NaAcRe<sub>2</sub>O<sub>6</sub> (Pmma, #51) by DFT (r2SCAN) → formation enthalpy -2.18 eV per atom
Rh<sub>2</sub>FeGa (Fm-3m, #225) by DFT (r2SCAN) → formation enthalpy -0.55 eV per atom
Na<sub>3</sub>Fe<sub>2</sub>PdO<sub>6</sub> (C2/m, #12) by r²SCAN+U → formation enthalpy -1.56 eV per atom
Ba<sub>2</sub>NbMoO<sub>6</sub> (Fm-3m, #225) by hybrid DFT (HSE06) → formation enthalpy -2.75 eV per atom
Sc<sub>3</sub>MnSi<sub>6</sub> (Cmcm, #63) by DFT-PBE → formation enthalpy -0.58 eV per atom
Hf3Te4S2 (P3m1) by r²SCAN+rVV10 → formation enthalpy -1.23 eV per atom
SbSeOF7 (P1) by r²SCAN+D3 → formation enthalpy -2.07 eV per atom
MnFe<sub>3</sub>Co (P4/mmm, #123) by DFT (r2SCAN) → formation enthalpy -0.05 eV per atom
NaNiF<sub>3</sub> (Pm-3m, #221) by PBE+U → formation enthalpy -2.55 eV per atom
HfF<sub>4</sub> (Cmcm, #63) by DFT-PBE → formation enthalpy -3.67 eV per atom [experimental value: HfF4 (monoclinic, C2/c): formation enthalpy = -461.4 kcal/mol, or -4.002 eV/atom (298 K)]
Cs<sub>2</sub>Ni(PO<sub>4</sub>)(OH) (P2<sub>1</sub>/m, #11) by DFT (r2SCAN) → formation enthalpy -1.94 eV per atom
Cs<sub>3</sub>Ru<sub>2</sub>Cl<sub>9</sub> (R3m, #160) by r²SCAN+rVV10 → formation enthalpy -1.56 eV per atom
Sr<sub>5</sub>Co<sub>2</sub>Fe<sub>2</sub>O<sub>11</sub> (C2/m, #12) by r²SCAN+U → formation enthalpy -2.32 eV per atom
LiCrF<sub>4</sub> (P2<sub>1</sub>/c, #14) by DFT-PBE → formation enthalpy -2.76 eV per atom
TiBeB (P-6m2) by DFT (r2SCAN) → formation enthalpy -0.58 eV per atom
Na2TaWO6 (I4/mmm) by DFT (r2SCAN) → formation enthalpy -2.57 eV per atom
CeNiPd<sub>4</sub>As<sub>3</sub> (Cmcm, #63) by DFT (r2SCAN) → formation enthalpy -0.63 eV per atom
Sr<sub>2</sub>YTaO<sub>6</sub> (R-3, #148) by DFT (r2SCAN) → formation enthalpy -3.47 eV per atom
MnP-type FeAs (Pnma, #62) by DFT-PBE → formation enthalpy -0.22 eV per atom [experimental value: formation enthalpy = -43.51 kJ/mol (westerveldite, 298.15 K)]
RbMnCrTe<sub>2</sub> (I-4m2, #119) by r²SCAN+rVV10 → formation enthalpy -0.75 eV per atom
BeGaReO<sub>6</sub> (P2<sub>1</sub>2<sub>1</sub>2, #18) by r²SCAN+rVV10 → formation enthalpy -2.04 eV per atom
LiV<sub>4</sub>O<sub>5</sub> (P-1, #2) by r²SCAN+U → formation enthalpy -2.28 eV per atom
CsRbS (P6<sub>3</sub>/mmc, #194) by HSEsol → formation enthalpy -1.02 eV per atom
BaSeF (Cmce, #64) by r²SCAN+rVV10 → formation enthalpy -2.92 eV per atom